Simulation summary

LiAuO (I4/mmm, No. 139), (100) surface plane, 9.2 Å film / PBE+D3(BJ)+SOC (remark: doubtful: it includes the strain energy of another functional's geometry) / surface energy γ 1.9 J m-2
ordered ScGa0.5Al0.5O3 (Cm, No. 8) / r²SCAN+D3(BJ)-ATM / calculated largest Eg near the Fermi energy 3.441 eV / calculated occupied-unoccupied gap 3.441 eV